Calculated properties

With PBEsol, we obtain for CsRb2AsF6 (R3, No. 146) an incompressibility of 25 GPa. With PBEsol, we obtain for Ti3FeRh2 (P4/mmm, No. 123) an incompressibility of 209 GPa. With PET-MAD-S 1.6 (machine-learned potential), we obtain for Al3GaSnAs2Se (Cm, No. 8) an incompressibility of 58 GPa. Calculations on TaCu5Al4 (P4/mmm, No. 123) with PBEsol yield an incompressibility of 147 GPa.